| crystal | space group | system | theory | remark | result |
|---|---|---|---|---|---|
| the reaction Mo(PhEt)2* → Mo(PhEt)* + PhEt* on Mo(110) precovered with 9.1 NH per nm² | - | 1.75 nm² cell, PhEt: ethylbenzene | harmonic transition-state theory on RPBE//rev-vdW-DF2 | the program warned about an electronic state; the layer has a lower arrangement that the search missed; the path may rise further; only an estimate, as no saddle converged; may be too fast, as any rise to the separated fragments isn't counted; the reactant is unbound in this method, so this means little | log₁₀ of the forward rate constant kf (s⁻¹) at 200 °C -17.8; log₁₀ of the forward rate constant kf (s⁻¹) at 300 °C -12.4; log₁₀ of the forward rate constant kf (s⁻¹) at 400 °C -8.7 |
| CoSi2(111) (bare, Si-Co-Si termination) | - | surface Si atom (bonded to 3 Co and 2 Si, and to In of the adsorbate; level with the adsorbate-free surface's top heavy atom; one of 2 alike) beside reacted InMe3 (split into CH3In (on Co and Si), CH3 (on Co and Si) and CH3 (on Si)), θ = 0.91 nm⁻² | r2SCAN ΔSCF on r2SCAN+rVV10 geometries | its lab check passed, but had no case like this; other products may be lower | binding energy of the Si 2p3/2 photoemission line (zero at the Fermi level, calibrated using one measured line) 98.80 eV; XPS chemical shift of Si 2p3/2 from the substrate component -0.59 eV; Si 2p3/2 XPS shift due to initial-state effects, measured from the substrate's own peak -0.37 eV; ΔBE_final(Si 2p3/2) vs. substrate peak -0.22 eV |
| amorphous In-Zn oxide (In:Zn = 1:1) | - | In atom (with a share of the trapped electrons; neighbours O at 2.14, 2.15 and 2.21 Å; nearest metal Zn at 2.75 Å; 3.14 Å from the defect) at interstitial H (charge -1; as a hydroxyl; nearest metals Zn at 2.5 Å, Zn at 2.7 Å, In at 2.8 Å, In at 2.8 Å and In at 3.0 Å) | r2SCAN ΔSCF | not checked against measurements; a learned potential made the glass; it may ionize in a larger cell; metals trap two of the electrons, and in HSE06 such forms are almost never as stable as charge +1; without the cell's charged background, about 0.2 eV higher per unit of positive charge | indium 3d core-level binding energy minus its mean value in the film without defects -0.12 eV |
| Si0.5Ge0.5(100)-(2×1), with one H on each dimer atom, then modified (H replaced by Cl: 6.5 per nm²) | - | recoil ejection of GeCl from the surface, kick along the outward normal to the group GeCl as a whole, which has 3 Ge-Si bonds to the surface and whose Ge lies 2.09 Å below the highest atom, 1.22 nm² cell at 0 K | PBEsol on r2SCAN geometries | not checked against measurements | ΔE for removal of neutral GeCl to infinity (all atoms frozen) 5.38 eV |
| clean GaAs(110) | - | surface As atom (bonded to 3 Ga, and to Si of the adsorbate; 0.4 Å below the adsorbate-free surface's top heavy atom) beside reacted Si2Cl6 (split into Cl5Si2 (on As) and Cl (on Ga)), θ = 0.74 nm⁻² | PBEsol ΔSCF on r2SCAN+rVV10 geometries | its lab check passed, but had no case like this; its calibration, in a metal, may not carry over; other products may be lower | As 3d5/2 binding energy (referenced to the vacuum level of the adsorbate-free surface, calibrated to one measured line) 46.21 eV |
| a shorted capacitor of polar (Pca21) ZrO2 (001) between W(110) electrodes | - | 8 cation planes thick, bcc W strained to fit the film, abrupt single-domain model, polarization counted from cubic fluorite, with 1/2 O removed for each outermost cation at its top interface, at the top electrode | PBEsol with a finer k-mesh on r2SCAN+rVV10 geometries | the same calculation in r2SCAN+rVV10 missed its lab check; includes any change in the interface's bonding | change in electron Schottky barrier height on polarization reversal (P away from minus toward the electrode) 0.05 eV |
| HfF4* + SiI3* → HfF3* + SiFI3* on Si-terminated HfSi(210), indexed in the b < c < a setting | - | - | rev-vdW-DF2 | this method missed its lab check; an adsorbate has partly split; close to its periodic image, so may depend on the cell's size; a much lower path may exist; only an estimate, as no saddle converged; further bonds break past the saddle | activation energy Ea (reference: reactants adsorbed separately) 2.45 eV |
| GaAl3P4 | P-43m, no. 215 | Rh substitutional on Al (Rh_Al), ordered alloy | HSE06 | - | shortest Rh–P bond length, q = -2 2.33 Å; displacement of Rh from the lattice site in charge state -2 0.16 Å |
| the transition state of the gas-phase oxidative addition Ir(C2H4)(acac) + CH3CH2I → Ir(C2H4)(C2H5)(acac)I | - | singlet path; acac: acetylacetonate | ωB97X-D3(BJ) | - | absolute frequency of the imaginary mode 333 1/cm; Hirshfeld group charge Q of the atoms originating from the first reactant -0.16 e |
| amorphous In-Ga-Zn-O (In:Ga:Zn = 2:3:1) | - | O atom (bonded to 3 In and 1 Ga at 1.89 to 2.23 Å), quenched structure 3, no defects | LAK on r2SCAN geometries | such values missed their lab check; a learned potential made the glass | ¹⁷O C_Q -2.42 MHz |
| 8-formula-unit CaTiO3 perovskite supercell with 2 Ba substituted for Ca and 2 Zr for Ti | - | single SQS, fully relaxed, space group Cc, pseudocubic a ≤ b ≤ c | LDA | not checked against measurements | unit-cell dimension a 3.861 Å; length of lattice vector b 3.861 Å; length of lattice vector c 3.913 Å; V_cell/Z 58.32 Å^3 |
| hydrogenated amorphous silicon carbonitride (SiCN:H) with 21% H (modelled as Si46N32C26H28) | - | reaction Si-H + HCl → Si-Cl + H2 of one molecule with one Si-H bond, lowest found in a search over such bonds | PBE0-D3(BJ) on r2SCAN+rVV10 geometries | the same calculation in r2SCAN+rVV10 missed its lab check on reaction energies; the glass is a bond-switching model; this glass's gap and easiest reactions may be those of defects | reaction energy (relative to the gas-phase molecule and pristine glass, by-product in the gas phase, negative if exothermic) -1.18 eV |
| amorphous In-Zn oxide (In:Zn = 1:3) | - | Zn atom (bonded to 4 O; 3.85 Å from the defect) at interstitial H (charge -1; as H on metal; nearest metals Zn at 1.6 Å, Zn at 1.7 Å, Zn at 2.8 Å, Zn at 3.1 Å and Zn at 3.2 Å) | LAK on r2SCAN geometries | such values missed their lab check; a learned potential made the glass; usually not the lowest form at this charge; includes a lasting rearrangement of the glass; the sign means little, as η is near 1 | ⁶⁷Zn quadrupolar coupling constant C_Q 14.9 MHz |
| hexagonal lanthanum(III) oxide | P-3m1, no. 164 | Si–Y complex (Si_La–Y_La), charge 0, spin 1/2, about Cs symmetry, nucleus: La with 7 O at 2.39 to 2.88 Å, 3.69 Å from the atom with the most spin, mean of 2 alike | HSE06 | this charge is never the stable one | atomic spin population (Voronoi partitioning) 0.117 electrons; local s-channel spin population (PAW-sphere projection) 0.001 electrons; site-projected net spin of p character (PAW sphere) 0.005 electrons; d contribution to the site's PAW-sphere spin magnetisation 0.045 electrons; f-orbital spin population in the atom's PAW sphere 0.011 electrons |
| a-GaZnO (Ga:Zn = 2:1) | - | O vacancy holding one H (charge 0; as H on metal; the missing O was bonded to 2 Ga and 1 Zn; nearest metals Zn at 1.7 Å, Ga at 1.8 Å, Ga at 2.2 Å, Zn at 3.8 Å and Zn at 3.8 Å) | HSE06 | not checked against measurements; a learned potential made the glass; the structure isn't a minimum in HSE06; it may ionize in a larger cell | E(q) − [E(q+1) + E(q−1)]/2 (positive means charge state q is never stable) 0.62 eV |
| a-InZnO (In:Zn = 1:2) | - | O atom (neighbours Zn at 1.97 Å (which has 4 O), Zn at 1.97 Å (5 O), In at 2.16 Å (5 O), In at 2.21 Å (5 O); 3.61 Å from the defect) at an O vacancy (charge +2; the missing O was bonded to 2 In and 2 Zn; nearest metals Zn at 2.1 Å, Zn at 2.3 Å, In at 2.4 Å, In at 2.4 Å and Zn at 2.8 Å), convolved with a 1 eV broadening function, energies calibrated on the observed peak of ZnO | r2SCAN with half a core hole | such values missed their lab check; a learned potential made the glass; includes a lasting rearrangement of the glass | O K-edge absorption threshold (taken at a cross-section of 0.25 Mb) 531.56 eV; O K-edge XAS centroid (528–548 eV) 538.57 eV; photon energy of the 1st of 2 absorption maxima at the oxygen K edge 536.3 eV; O K-edge NEXAFS peak energy (2nd peak out of 2) 538.0 eV |
| bare GaN(10-10) | - | C atom (bonded to 3 C) of intact adsorbed Pt(MeCp)Me3, coverage 1.01 per nm² | r2SCAN ΔSCF on r2SCAN+rVV10 geometries | not checked against measurements; partly dissociated, with a bond stretched by over 18%; at best metastable, as a reacted form is lower | core-level C 1s binding-energy shift (relative to C bonded to 3 C and Pt in gaseous Pt(MeCp)Me3) -1.10 eV; initial-state part of the C 1s shift (relative to C bonded to 3 C and Pt in gaseous Pt(MeCp)Me3) 0.32 eV; final-state (screening) part of the C 1s shift (relative to C bonded to 3 C and Pt in gaseous Pt(MeCp)Me3) -1.42 eV |
| zircon-type ZrSiO4 | - | interstitial Br atom (Br_i), in the lowest-energy configuration along its migration path | PBEsol | a rival form or path lies close; not checked against measurements | minimum eigenvalue of the elastic dipole tensor P(q = +1), electron chemical potential at the VBM (positive for a defect that expands the host) 8.7 eV; P2 (principal elastic dipole components ordered P1 ≤ P2 ≤ P3, positive = expansive), q = +1, EF = E_VBM 23.2 eV; elastic dipole tensor, max. principal value (q = +1, EF at VBM, > 0 for expansion) 24.5 eV |
| a-HfO2-coated a-InGa3Zn2O8 | - | O atom (bonded to 1 Ga at 1.96 Å, 1 Hf at 2.02 Å and 2 Zn at 2.11 to 2.14 Å; 5.0 Å from the defect's centre; 0.3 Å into the amorphous InGa3Zn2O8 from the interface) at an O vacancy (charge +2; 1.1 Å into the amorphous HfO2 from the interface) in a stack | HSE06 | one small model of the interface; includes a wider rearrangement of the stack | net charge on O from ground-state IAO population analysis -0.94 e |
| WN | Pm-3m | Hf on W's site, rich limits set by the pure elements or spontaneous vacancies, ignoring other compounds | RPBE on r2SCAN geometries | not checked against measurements | dissolution energy of Hf from bulk Hf (W-rich) -0.93 eV; dissolution energy of Hf from bulk Hf (N-rich) -1.41 eV |
| elementary step CH3C(O)2CHC(CH)O* + O* → CH3C(O)2CHC(C)O* + OH* on Ir(100) | - | - | rev-vdW-DF2 | not checked against measurements | reaction energy at infinite separation of the adsorbed species -0.01 eV |
| hydroxylated m-HfO2(-111) with terminal and bridging OH coverages of 2.3 and 2.3 nm⁻² | - | I atom (bonded to Hf of the surface; accepting 2 H bonds from O) of reacted SiI4 (split into I3Si (on Hf and O) and I (on Hf)), θ = 0.76 nm⁻² | r2SCAN+rVV10 | other products may be lower | bond length between adsorbate I and surface Hf 3.07 Å; min. accepted H-bond length (H···A, donor O) 2.32 Å; vertical position with respect to the top non-H surface atom prior to adsorption 1.3 Å |
| reaction HCOOH* → HCO* + OH* on Rh(111) precovered with 2.5 Me-amd per nm² | - | 1.57 nm² cell, Me-amd: N,N'-dimethylacetamidinate | harmonic transition-state theory on r2SCAN+rVV10//rev-vdW-DF2 | the same calculation in rev-vdW-DF2 missed its lab check on clean surfaces' barriers; the barrier may be too high, as the path starts above the reactants' lowest state; any barrier to entering the layer is left out; the slab's lower magnetic state isn't used | decadic logarithm of the reactive sticking coefficient at 300 °C in the absence of blocking by the layer 0.0 |
| monoclinic zirconium oxide | P21/c, no. 14 | vanadium substitutional on Zr, overall spin moment 0 μB when the defect charge is +1, 1 μB when it is 0 | HISS | the host also self-traps holes; such values missed their lab check | vertical PL energy, valence band hole captured by the defect at q = 0 0.65 eV; vertical photoionization energy for hole emission from charge state +1 3.20 eV |